First-principles data

r²SCAN shifted to the HSE06 gap with spin–orbit coupling gives KTlI2 (space group R-3m) a long-wavelength refractive index of 2.04, a high-frequency dielectric constant of 4.17, a refractive index at 589 nm of 2.15, an optical anisotropy Δn in the long-wavelength limit of 0.001, a birefringence at 589 nm of 0.006 and an Abbe number of 13. r2SCAN predicts that Al6Sc2Y (space group P6/mmm) has a reflectivity for light of wavelength 450 nm of 53 %, a reflectivity for light of wavelength 550 nm of 49 %, a reflectivity for light of wavelength 633 nm of 53 % and a reflectivity for light of wavelength 650 nm of 53 %. r2SCAN gives HfFe2Ge (space group Fm-3m) an E_form of -0.1 eV atom⁻¹. r2SCAN predicts that Ga2Ti7O6 (space group C2/m) has an elastic constant C11 of 354 GPa, an elastic constant C12 of 92.5 GPa, an elastic constant C13 of 122 GPa, an elastic constant C22 of 317 GPa, an elastic constant C23 of 114 GPa and an elastic constant C33 of 290 GPa. r²SCAN+rVV10 predicts that KCeCoSe3 (space group Cmcm) has a Ce 5d projected DOS at the Fermi level (states/eV per Ce atom) of 0.052, a Ce 4f projected DOS at the Fermi level (states/eV per Ce atom) of 2.09, a Co 3d projected DOS at the Fermi level (states/eV per Co atom) of 0.20 and a Se 4p projected DOS at the Fermi level (states/eV per Se atom) of 0.016. r²SCAN+rVV10 predicts that K3TeCl (space group P21/m) has an electron band mass of 0.42 mₑ. r2SCAN gives Ga12NiDy4 (space group Im-3m) an avg. Bader vol. (Dy) of 16.5 Å3, an avg. Bader vol. (Ni) of 15.1 Å3 and an avg. Bader vol. (Ga) of 18.8 Å3. r2SCAN predicts that LaIr2P (space group Cmcm) has a real part of the relative permittivity at 633 nm of 6.8 and an ε″(633 nm) of 21. r2SCAN predicts that Al4PtNi15 (space group P4/mmm) has a magnitude of the Pt spin magnetic moment with spin-orbit coupling of 0.34 μB and a net spin magnetic moment including spin–orbit interaction of 5.98 μB per formula unit. r²SCAN+rVV10 gives CdAg2I2Br2 (space group Pmn21) a zz component of the Ag electric-field-gradient tensor in its principal axis system of -1.72 ×10²¹ V/m², a η_Q(Ag) of 0.99, a zz component of the Cd electric-field-gradient tensor in its principal axis system of 1.63 ×10²¹ V/m², a η_Q(Cd) of 0.85, a zz component of the Br electric-field-gradient tensor in its principal axis system of -16.4 ×10²¹ V/m² and a η_Q(Br) of 0.78. r2SCAN gives AlZnAg6 (space group P-6m2) an Ag 4d projected DOS at the Fermi level (states/eV per Ag atom) of 0.047, a Zn 3d projected DOS at the Fermi level (states/eV per Zn atom) of 0.004 and an Al 3p projected DOS at the Fermi level (states/eV per Al atom) of 0.53. r²SCAN shifted to the HSE06 gap gives SrCuHF6 (space group P-1) a direct absorption edge (α = 1 μm⁻¹) of 4.04 eV, a computed E_onset − E_g of 0.11 eV, a direct absorption edge (α = 10 μm⁻¹) of 4.85 eV, an absorption coefficient at 589 nm from direct transitions of 0.00 per μm and an ideal solar cell efficiency η (thickness L = 0.5 μm, direct absorption) of 0.0 %. HSE06 gives BiKGeTe3 (space group P3m1) a computed smallest valence-to-conduction band separation at the same k-point of 1.65 eV, a computed band gap including spin-orbit coupling of 0.52 eV and a computed smallest same-k valence-to-conduction gap with SOC of 0.85 eV. r²SCAN+rVV10 shifted to the HSE06 gap gives Bi2O2IBr (space group P4mm) a RI at 589 nm (polarization ⊥ c) of 2.79 and a c-axis refractive index at 589 nm of 2.53. r2SCAN gives AlZn5Pt6 (space group Immm) a Pt 5d projected DOS at the Fermi level (states/eV per Pt atom) of 0.12, a Zn 3d projected DOS at the Fermi level (states/eV per Zn atom) of 0.007 and an Al 3p projected DOS at the Fermi level (states/eV per Al atom) of 0.23. r²SCAN+U predicts that Ta2Fe2O7 (space group C2/m) has a m*_h,b of 5.5 mₑ. r2SCAN gives Cr2CoNi9 (space group P4/mmm) an absorptive part of the interband relative permittivity at 0.5 eV of 101, an absorptive part of the interband relative permittivity at 0.75 eV of 74, an absorptive part of the interband relative permittivity at 1 eV of 58, an absorptive part of the interband relative permittivity at 1.25 eV of 55, an absorptive part of the interband relative permittivity at 1.5 eV of 38 and an absorptive part of the interband relative permittivity at 2 eV of 22. r2SCAN gives PrKP4O12 (space group P21) an electron density-of-states effective mass of 0.59 mₑ, an effective density of states for electrons at room temperature of 1.1e+19 cm⁻³, a spacing of the two lowest CBs of 0.33 eV, an effective mass of holes of 6.2 mₑ, a m_dh* of 9.1 mₑ and a valence-band effective DOS at room temperature of 6.9e+20 cm⁻³. r²SCAN+U+rVV10 gives VK2Cl4F2 (space group C2/m) a V quadrupolar coupling magnitude of 0.227 MHz, a highest ν_NQR(V) of 0.044 MHz, a zz component of the Cl electric-field-gradient tensor in its principal axis system of 10.7 ×10²¹ V/m², a η_Q(Cl) of 0.15, a Cl quadrupolar coupling magnitude of 21.1 MHz and a highest ν_NQR(Cl) of 10.6 MHz. r2SCAN predicts that Na6(PO4)2·H2O (space group C2/c) has a hull distance of 0.0 meV/atom, an E_coh of 4.46 eV atom⁻¹ and a crystal density of 2.72 g/cm3. r²SCAN+rVV10 shifted to the HSE06 gap predicts that HfI4 (space group C2/c) has a direct absorption edge (α = 1 μm⁻¹) of 3.02 eV, a computed E_onset − E_g of 0.16 eV, a direct absorption edge (α = 10 μm⁻¹) of 3.21 eV, an absorption coefficient at 589 nm from direct transitions of 0.00 per μm and an ideal solar cell efficiency η (thickness L = 0.5 μm, direct absorption) of 4.5 %. r2SCAN gives Mn2P3 (space group C2/m) a nearest-neighbour spacing d(P–P) of 2.22 Å and a minimum Mn–P interatomic distance of 2.24 Å. r²SCAN+rVV10 gives URb2Se3S (space group Immm) a DOS(E_F) (with SOC) of 0.06 per eV per atom. r²SCAN with spin–orbit coupling gives C14H12ClNO3 (space group P-1) a r2SCAN-calculated gap including spin-orbit effects of 2.95 eV. r2SCAN predicts that Np2RhLi3Se6 (space group C2/m) has a conduction-band effective mass at 2° from [101] of 0.66 mₑ, a conduction-band effective mass at 3° from [10−1] of 0.73 mₑ and a m_e* along b of 1.0 mₑ. r2SCAN gives Sr3CaMg2 (space group P4/mmm) an E_form of 0.0 eV atom⁻¹. r²SCAN+rVV10 gives NpY3Li4Te8 (space group R-3m) an avg. Bader charge (Li) of 0.91 e, an avg. Bader charge (Y) of 1.86 e, an avg. Bader charge (Np) of 1.66 e and an avg. Bader charge (Te) of -1.36 e. r²SCAN+rVV10 predicts that InCuY2Te4 (space group Cmcm) has a Te 5s PDOS per atom integrated over occupied states of 1.7, a Te 5s-band center vs. VBM (occupied states) of -11.38 eV, a Te 5p PDOS per atom integrated over occupied states of 4.6 and a Te 5p-band center vs. VBM (occupied states) of -2.94 eV. r²SCAN+rVV10 predicts that LaPbNaCl6 (space group P-31c) has an atomic volume of 30 Å3/atom. r²SCAN+rVV10 predicts that VAt2 (space group P-3m1) has a T_CW of 21 K. r²SCAN+rVV10 predicts that NpSb (space group P4/mmm) has a ⟨ε_2^inter⟩ (800–2500 nm) of 25. r2SCAN gives SnInBa (space group P3m1) an avg. Bader vol. (Ba) of 31.0 Å3, an avg. Bader vol. (In) of 35.2 Å3 and an avg. Bader vol. (Sn) of 40.7 Å3.